DFT results

Σ11 (554)/(-1-18)[1-10] asymmetric tilt grain boundary in fcc Al
functional: r²SCAN + Landauer transport
remark: this method missed its lab check
specific resistance: 0.390 fΩ m²
mean electron reflection probability (incident from the (554) grain): 34.3 %
mean electron reflection probability (incident from the (-1-18) grain): 37.2 %
Landauer conductance per area: 0.9163 ×10¹⁵ S/m²